When the (10-17) surface plane of lithium magnesium hydride (LiMgH<sub>3</sub>) (R3c) is calculated with r²SCAN, the surface energy is 0.74 J/m².
When the (10-10) surface of MoMnIr6 (P-6m2) is calculated with r2SCAN+rVV10, the surface energy is 3.23 J/m².
We ran r2SCAN+rVV10 on the (101) surface plane of magnesium zinc sulfide (MgZnS<sub>2</sub>) (I-42d) and found that its surface energy is 0.92 J/m².
When the (010) surface of Y6Fe2Ga (Immm) is calculated with r²SCAN, the surface energy is 1.18 J/m².
We ran r2SCAN+rVV10 on the (001) surface plane of barium neodymium silver telluride (BaNdAgTe<sub>3</sub>) (Cmcm) and found that its surface energy is 0.59 J/m².
When the (10-12) surface of HgTe (P-3m1) is calculated with r2SCAN+rVV10 (remark: perhaps lowered by a distortion), the surface energy is 0.22 J/m².
When the (130) surface plane of calcium niobium vanadium nitride (CaNbV<sub>2</sub>N<sub>5</sub>) (Cmcm) is calculated with r²SCAN, the surface energy is 0.98 J/m².
We ran r²SCAN on the intermetallic Nb<sub>12</sub>MoSn<sub>3</sub>(010) surface (Pmmm) and found that its surface energy is 2.16 J/m².
When the (310) surface of MnO2 (I4/m) is calculated with r2SCAN+U, the surface energy is 1.11 J/m².
When the (110) surface plane of magnesium aluminum oxide (MgAl<sub>2</sub>O<sub>4</sub>) (I-4) is calculated with r²SCAN (remark: may be polar), the surface energy is 2.21 J/m². Experiment gives MgAl2O4 (spinel, Fd-3m) a mean surface energy of 1.8 J/m² (surface enthalpy, average over faces, derived indirectly, oxide melt solution calorimetry).
We ran r2SCAN+rVV10 on the (10-1) surface plane of cesium strontium cadmium iodide (Cs<sub>2</sub>SrCdI<sub>6</sub>) (P2<sub>1</sub>/c) and found that its surface energy is 0.21 J/m².
We ran r2SCAN+rVV10 on the intermetallic Ni<sub>2</sub>CdPb(111) surface (Fm-3m) (no spin) and found that its surface energy is 1.03 J/m².